Computed values

- BaMn4O12 (Im-3m), transition: Curie: DFT-r2SCAN energy cost of spin disorder 62 meV per spin, local magnetic moment size in the magnetically disordered state relative to the ordered state 97 %, pressure change on spin disordering 1.6 GPa
- GaSb2 (R-3m, No. 166): r2SCAN+rVV10 elastic shear modulus 16 GPa, modulus of elasticity 42 GPa
- alpha-Bi2O3 (P21/c): DFT-HSE06 computed direct gap Eg^dir 3.59 eV [measured: Bi2O3 (β, tetragonal, P-421c): band gap 2.58 eV]
- LaHfO (P-3, No. 147): DFT-r2SCAN (remark: the magnetic order is undecided) net spin moment 0.00 μB per atom
- NaTcO(AsO4) (Pnma, No. 62), (101) facet: DFT-r2SCAN specific surface energy 0.70 J m-2
- HgIn2S4 (Fd-3m): r2SCAN+rVV10 volumetric mass density 5.74 g/cm³, decomposition energy ΔEd (compound minus competing phases) -32 meV/atom, cohesion energy 3.26 eV/atom [measured: density 5.815 g/cm³ (spinel, calculated from lattice parameter, X-ray density)]
- Sr12Ni4O19 (Pmmm): DFT-r2SCAN oxygen p-band centre (occupied states only) -1.81 eV
- MnF2 (Pbcn), (111) surface: r2SCAN+U IP 6.31 eV
- ZrMoO4 (P2_1/c, No. 14): DFT-r2SCAN atomic volume 11.9 Å³ per atom
- MgF2 (Pbcn): diffusion Monte Carlo on cohesion (with LDA's fixed nodes, against r2SCAN) diffusion Monte Carlo correction to the cohesive energy 0.03 eV/atom
- CuAl2SiTe6 (P2/m, No. 10): r2SCAN+rVV10 atomic volume 30.2 Å³ per atom
- Ba2Ag2PbBi2Te4 (R-3m, No. 166): r2SCANh atomic volume 36.6 Å³ per atom